DFT results

crystal; space group; theory; formation energy [eV per atom]
tetragonal ordered SrRh₂Sn₁.₅Ge₀.₅; #115; r2SCAN meta-GGA; -0.67
orthorhombic NiIrSn₂; #51; r2SCAN meta-GGA; -0.20
monoclinic K₃NpSn₂S₆; #12; r2SCAN+rVV10; -1.26
tetragonal MgAl₂Te₄; #111; r2SCAN+rVV10; -0.67
monoclinic ordered La₃AsTe₁.₅S₀.₅; #12; r2SCAN+rVV10; -1.98
triclinic ordered Rb₀.₅K₀.₅CoBr₄; #1; r2SCAN+U+rVV10; -0.90
orthorhombic YNiGe; #62; r2SCAN meta-GGA; -0.83
orthorhombic ScNiGa₃; #62; r2SCAN meta-GGA; -0.55
trigonal Y₃Al₄Si₆; #164; r2SCAN meta-GGA; -0.46
SrZnGe2; Cmcm; r2SCAN meta-GGA; -0.46
tetragonal Pd₃Al₂; #139; r2SCAN meta-GGA; -0.85
monoclinic ordered Ta₀.₅Nb₂.₅C₂; #12; r2SCAN meta-GGA; -0.61